Calculated properties

When Ag2MnGaSe4 (silver manganese gallium selenide) (space group No. 40) is calculated with HSE06 hybrid DFT, the maximum local spin moment is 4.394 μB.
We ran SevenNet-0 (machine-learned potential) on HfTi4N5 (hafnium titanium nitride) (space group No. 139) and found that its E_form is -1.8 eV per atom.
We ran DFT (PBEsol) on GaSbO4 (space group P1) and found that its cell volume per atom is 13 A^3/atom.
We ran DFT (PBEsol) on Ti4Se3S (space group No. 5) and found that its Voigt–Reuss–Hill shear modulus is 92.62 GPa, its Hill Young's modulus EH is 226.6 GPa, its νH is 0.223, its longitudinal sound velocity vl (polycrystalline) is 6.587 km/s, its polycrystalline shear wave velocity is 3.931 km/s and its ΘD (elastic) is 514.7 K.